DFT results

[LAK + Boltzmann transport with a constant mean free path] HfNiGe (space group Pnma, no. 62), r2SCAN structure, axes b < a < c (remark: not checked against measurements): transverse orbital magnetoresistance Δρ/ρ at Bλ = 100 T nm (averaged over three axes) = 3.9 %, transverse orbital magnetoresistance Δρ/ρ at Bλ = 1000 T nm (averaged over three axes) = 130 %, longitudinal orbital MR ratio [ρ(B) − ρ(0)]/ρ(0) at Bℓ = 100 T nm, three-axis mean = 0.96 %, longitudinal orbital MR ratio [ρ(B) − ρ(0)]/ρ(0) at Bℓ = 1000 T nm, three-axis mean = 12 %
[PBEsol + Boltzmann transport with a constant mean free path] LaPt2Ge2 (space group P4/nmm, no. 129), r2SCAN structure (remark: not checked against measurements): transverse orbital magnetoresistance Δρ/ρ at Bλ = 100 T nm (averaged over three axes) = 2.5 %, transverse orbital magnetoresistance Δρ/ρ at Bλ = 1000 T nm (averaged over three axes) = 61 %, longitudinal orbital MR ratio [ρ(B) − ρ(0)]/ρ(0) at Bℓ = 100 T nm, three-axis mean = 0.80 %, longitudinal orbital MR ratio [ρ(B) − ρ(0)]/ρ(0) at Bℓ = 1000 T nm, three-axis mean = 15 %
[PBEsol + Boltzmann transport with a constant mean free path] LiLuSn (space group P63mc, no. 186), r2SCAN structure (remark: not checked against measurements): transverse orbital magnetoresistance Δρ/ρ at Bλ = 100 T nm (averaged over three axes) = 11 %, transverse orbital magnetoresistance Δρ/ρ at Bλ = 1000 T nm (averaged over three axes) = 250 %, longitudinal orbital MR ratio [ρ(B) − ρ(0)]/ρ(0) at Bℓ = 100 T nm, three-axis mean = 5.1 %, longitudinal orbital MR ratio [ρ(B) − ρ(0)]/ρ(0) at Bℓ = 1000 T nm, three-axis mean = 53 %
[r2SCAN+SOC + Boltzmann transport with a constant mean free path] Zr3Al (space group Pm-3m), r2SCAN structure (remark: not checked against measurements): transverse orbital magnetoresistance Δρ/ρ at Bλ = 100 T nm (averaged over three axes) = 1.5 %, transverse orbital magnetoresistance Δρ/ρ at Bλ = 1000 T nm (averaged over three axes) = 33 %, longitudinal orbital MR ratio [ρ(B) − ρ(0)]/ρ(0) at Bℓ = 100 T nm, three-axis mean = 0.82 %, longitudinal orbital MR ratio [ρ(B) − ρ(0)]/ρ(0) at Bℓ = 1000 T nm, three-axis mean = 10 %
[HSE06 + Boltzmann transport with a constant mean free path] hexagonal rhenium diboride, r2SCAN structure (remark: not checked against measurements): transverse orbital magnetoresistance Δρ/ρ at Bλ = 100 T nm (averaged over three axes) = 0.14 %, transverse orbital magnetoresistance Δρ/ρ at Bλ = 1000 T nm (averaged over three axes) = 6.2 %, longitudinal orbital MR ratio [ρ(B) − ρ(0)]/ρ(0) at Bℓ = 100 T nm, three-axis mean = 0.058 %, longitudinal orbital MR ratio [ρ(B) − ρ(0)]/ρ(0) at Bℓ = 1000 T nm, three-axis mean = 3.4 %
[LAK + Boltzmann transport with a constant mean free path] TaRuP (space group Pnma, no. 62), r2SCAN structure, axes b < a < c (remark: not checked against measurements): transverse orbital magnetoresistance Δρ/ρ at Bλ = 100 T nm (averaged over three axes) = 1.6 %, transverse orbital magnetoresistance Δρ/ρ at Bλ = 1000 T nm (averaged over three axes) = 60 %, longitudinal orbital MR ratio [ρ(B) − ρ(0)]/ρ(0) at Bℓ = 100 T nm, three-axis mean = 0.52 %, longitudinal orbital MR ratio [ρ(B) − ρ(0)]/ρ(0) at Bℓ = 1000 T nm, three-axis mean = 10 %
[r2SCAN + Boltzmann transport with a constant mean free path] Pd2In3 (space group P-3m1), r2SCAN structure (remark: not checked against measurements): transverse orbital magnetoresistance Δρ/ρ at Bλ = 100 T nm (averaged over three axes) = 1.0 %, transverse orbital magnetoresistance Δρ/ρ at Bλ = 1000 T nm (averaged over three axes) = 34 %, longitudinal orbital MR ratio [ρ(B) − ρ(0)]/ρ(0) at Bℓ = 100 T nm, three-axis mean = 0.51 %, longitudinal orbital MR ratio [ρ(B) − ρ(0)]/ρ(0) at Bℓ = 1000 T nm, three-axis mean = 11 %
[LAK + Boltzmann transport with a constant mean free path] ZrIrSn (space group P-62c, no. 190), r2SCAN structure (remark: not checked against measurements): transverse orbital magnetoresistance Δρ/ρ at Bλ = 100 T nm (averaged over three axes) = 1.3 %, transverse orbital magnetoresistance Δρ/ρ at Bλ = 1000 T nm (averaged over three axes) = 55 %, longitudinal orbital MR ratio [ρ(B) − ρ(0)]/ρ(0) at Bℓ = 100 T nm, three-axis mean = 0.50 %, longitudinal orbital MR ratio [ρ(B) − ρ(0)]/ρ(0) at Bℓ = 1000 T nm, three-axis mean = 16 %
[r2SCAN+SOC + Boltzmann transport with a constant mean free path] Rh2Ga9 (space group P21/c, no. 14), r2SCAN structure, axes b < a < c (remark: not checked against measurements): transverse orbital magnetoresistance Δρ/ρ at Bλ = 100 T nm (averaged over three axes) = 3.9 %, transverse orbital magnetoresistance Δρ/ρ at Bλ = 1000 T nm (averaged over three axes) = 78 %, longitudinal orbital MR ratio [ρ(B) − ρ(0)]/ρ(0) at Bℓ = 100 T nm, three-axis mean = 1.6 %, longitudinal orbital MR ratio [ρ(B) − ρ(0)]/ρ(0) at Bℓ = 1000 T nm, three-axis mean = 24 %
[r2SCAN + Boltzmann transport with a constant mean free path] CrB-type yttrium monosilicide, r2SCAN structure, axes c < a < b (remark: not checked against measurements): transverse orbital magnetoresistance Δρ/ρ at Bλ = 100 T nm (averaged over three axes) = 0.64 %, transverse orbital magnetoresistance Δρ/ρ at Bλ = 1000 T nm (averaged over three axes) = 29 %, longitudinal orbital MR ratio [ρ(B) − ρ(0)]/ρ(0) at Bℓ = 100 T nm, three-axis mean = 0.36 %, longitudinal orbital MR ratio [ρ(B) − ρ(0)]/ρ(0) at Bℓ = 1000 T nm, three-axis mean = 18 %
[LAK + Boltzmann transport with a constant mean free path] MgNi3B2 (space group P6422), r2SCAN structure (remark: not checked against measurements): transverse orbital magnetoresistance Δρ/ρ at Bλ = 100 T nm (averaged over three axes) = 1.9 %, transverse orbital magnetoresistance Δρ/ρ at Bλ = 1000 T nm (averaged over three axes) = 62 %, longitudinal orbital MR ratio [ρ(B) − ρ(0)]/ρ(0) at Bℓ = 100 T nm, three-axis mean = 0.75 %, longitudinal orbital MR ratio [ρ(B) − ρ(0)]/ρ(0) at Bℓ = 1000 T nm, three-axis mean = 20 %
[LAK + Boltzmann transport with a constant mean free path] cubic perovskite SrNbO3 (space group Pm-3m, no. 221), r2SCAN structure (remark: not checked against measurements): transverse orbital magnetoresistance Δρ/ρ at Bλ = 100 T nm (averaged over three axes) = 0.42 %, transverse orbital magnetoresistance Δρ/ρ at Bλ = 1000 T nm (averaged over three axes) = 13 %, longitudinal orbital MR ratio [ρ(B) − ρ(0)]/ρ(0) at Bℓ = 100 T nm, three-axis mean = 0.17 %, longitudinal orbital MR ratio [ρ(B) − ρ(0)]/ρ(0) at Bℓ = 1000 T nm, three-axis mean = 2.2 %
[r2SCAN + Boltzmann transport with a constant mean free path] LiSr2Ge3 (space group Pnnm), r2SCAN structure, axes c < a < b (remark: not checked against measurements): transverse orbital magnetoresistance Δρ/ρ at Bλ = 100 T nm (averaged over three axes) = 1.6 %, transverse orbital magnetoresistance Δρ/ρ at Bλ = 1000 T nm (averaged over three axes) = 79 %, longitudinal orbital MR ratio [ρ(B) − ρ(0)]/ρ(0) at Bℓ = 100 T nm, three-axis mean = 0.91 %, longitudinal orbital MR ratio [ρ(B) − ρ(0)]/ρ(0) at Bℓ = 1000 T nm, three-axis mean = 20 %
[r2SCAN+SOC + Boltzmann transport with a constant mean free path] SrAu3In3 (space group Pmmn), r2SCAN structure, axes a < b < c (remark: not checked against measurements): transverse orbital magnetoresistance Δρ/ρ at Bλ = 100 T nm (averaged over three axes) = 3.8 %, transverse orbital magnetoresistance Δρ/ρ at Bλ = 1000 T nm (averaged over three axes) = 78 %, longitudinal orbital MR ratio [ρ(B) − ρ(0)]/ρ(0) at Bℓ = 100 T nm, three-axis mean = 2.0 %, longitudinal orbital MR ratio [ρ(B) − ρ(0)]/ρ(0) at Bℓ = 1000 T nm, three-axis mean = 22 %
[PBEsol + Boltzmann transport with a constant mean free path] SrNi2As2 (space group I4/mmm, no. 139), r2SCAN structure (remark: not checked against measurements): transverse orbital magnetoresistance Δρ/ρ at Bλ = 100 T nm (averaged over three axes) = 1.1 %, transverse orbital magnetoresistance Δρ/ρ at Bλ = 1000 T nm (averaged over three axes) = 35 %, longitudinal orbital MR ratio [ρ(B) − ρ(0)]/ρ(0) at Bℓ = 100 T nm, three-axis mean = 0.38 %, longitudinal orbital MR ratio [ρ(B) − ρ(0)]/ρ(0) at Bℓ = 1000 T nm, three-axis mean = 9.9 %
[LAK + Boltzmann transport with a constant mean free path] LiMg2Tl (space group Fm-3m, no. 225), r2SCAN structure (remark: not checked against measurements; the lattice has imaginary phonons at 295 K in one or more functionals): transverse orbital magnetoresistance Δρ/ρ at Bλ = 100 T nm (averaged over three axes) = 2.6 %, transverse orbital magnetoresistance Δρ/ρ at Bλ = 1000 T nm (averaged over three axes) = 75 %, longitudinal orbital MR ratio [ρ(B) − ρ(0)]/ρ(0) at Bℓ = 100 T nm, three-axis mean = 1.6 %, longitudinal orbital MR ratio [ρ(B) − ρ(0)]/ρ(0) at Bℓ = 1000 T nm, three-axis mean = 32 %